Simulation summary

Q: What does r²SCAN+rVV10 give for Rb2Pa2PuTe6 (C2/m)?
A: The Pu 5f orbital occupancy per atom is 5.6, the normalized first moment of the occupied Pu 5f projected density of states about EF is -0.79 eV, the Te 5s orbital occupancy per atom is 1.7, the normalized first moment of the occupied Te 5s projected density of states about EF is -11.38 eV, the Te 5p orbital occupancy per atom is 4.5 and the normalized first moment of the occupied Te 5p projected density of states about EF is -3.02 eV.

Task: estimate the r2SCAN meta-GGA result for AgReO4 (I41/a).
Answer: Ag 4d orbital occupancy per atom 9.9, mean energy of the filled silver 4d states measured from the valence band edge -0.79 eV, Re 5d orbital occupancy per atom 3.9, mean energy of the filled rhenium 5d states measured from the valence band edge -5.46 eV, O 2p orbital occupancy per atom 4.7 and mean energy of the filled oxygen 2p states measured from the valence band edge -3.38 eV

Q: What does r²SCAN+rVV10 give for SrY6Te8 (#225)?
A: The Y 4d orbital occupancy per atom is 2.1, the Te 5s orbital occupancy per atom is 1.7, the normalized first moment of the occupied Te 5s projected density of states about EF is -12.38 eV, the Te 5p orbital occupancy per atom is 4.6 and the normalized first moment of the occupied Te 5p projected density of states about EF is -4.03 eV.

Task: estimate the r2SCAN meta-GGA result for Au4Ga3Sb3 (#156).
Answer: Au 5d orbital occupancy per atom 9.6, normalized first moment of the occupied Au 5d projected density of states about EF -5.39 eV, Ga 4s orbital occupancy per atom 1.4, normalized first moment of the occupied Ga 4s projected density of states about EF -6.05 eV, Ga 4p orbital occupancy per atom 2.0 and normalized first moment of the occupied Ga 4p projected density of states about EF -4.13 eV

Task: estimate the r2SCAN meta-GGA result for ScPS (#129).
Answer: Sc 3d orbital occupancy per atom 1.8, P 3p orbital occupancy per atom 3.5, S 3p orbital occupancy per atom 4.7 and normalized first moment of the occupied S 3p projected density of states about EF -3.05 eV

Task: estimate the r²SCAN+U result for LiCd2MoF8 (#65).
Answer: Cd 4d orbital occupancy per atom 9.9, mean energy of the filled cadmium 4d states measured from the valence band edge -6.83 eV, Mo 4d orbital occupancy per atom 3.8, mean energy of the filled molybdenum 4d states measured from the valence band edge -2.31 eV, F 2p orbital occupancy per atom 5.7 and mean energy of the filled fluorine 2p states measured from the valence band edge -4.05 eV

Task: estimate the r²SCAN+rVV10 result for Na3Ce2PuTe6 (#12).
Answer: Te 5s orbital occupancy per atom 1.7, mean energy of the filled tellurium 5s states measured from the valence band edge -10.61 eV, Te 5p orbital occupancy per atom 4.7 and mean energy of the filled tellurium 5p states measured from the valence band edge -2.20 eV

Q: What does r²SCAN+U+rVV10 give for BiCrI6 (C2)?
A: The Bi 6s orbital occupancy per atom is 2.0, the mean energy of the filled bismuth 6s states measured from the valence band edge is -10.19 eV, the Bi 6p orbital occupancy per atom is 2.3, the Cr 3d orbital occupancy per atom is 4.7, the mean energy of the filled chromium 3d states measured from the valence band edge is -2.39 eV and the I 5p orbital occupancy per atom is 5.2.

Task: estimate the r2SCAN meta-GGA result for Ba3MgAg2 (#123).
Answer: Ba 5p orbital occupancy per atom 6.0, normalized first moment of the occupied Ba 5p projected density of states about EF -14.34 eV, Ag 4d orbital occupancy per atom 9.9 and normalized first moment of the occupied Ag 4d projected density of states about EF -4.85 eV

Q: What does r2SCAN meta-GGA give for La3RhGa2 (#62)?
A: The La 5d orbital occupancy per atom is 2.1, the normalized first moment of the occupied La 5d projected density of states about EF is -1.66 eV, the La 4f orbital occupancy per atom is 0.1, the normalized first moment of the occupied La 4f projected density of states about EF is -1.36 eV, the Rh 4d orbital occupancy per atom is 8.3 and the normalized first moment of the occupied Rh 4d projected density of states about EF is -2.57 eV.

Task: estimate the r2SCAN meta-GGA result for HfZr2Rh2PdAl3 (#38).
Answer: Pd 4d orbital occupancy per atom 9.3, normalized first moment of the occupied Pd 4d projected density of states about EF -4.25 eV, Al 3p orbital occupancy per atom 2.3 and normalized first moment of the occupied Al 3p projected density of states about EF -2.91 eV

Task: estimate the r2SCAN meta-GGA result for La12Ga5Al (#71).
Answer: Ga 4p orbital occupancy per atom 2.1, normalized first moment of the occupied Ga 4p projected density of states about EF -1.25 eV, Al 3p orbital occupancy per atom 2.3 and normalized first moment of the occupied Al 3p projected density of states about EF -1.08 eV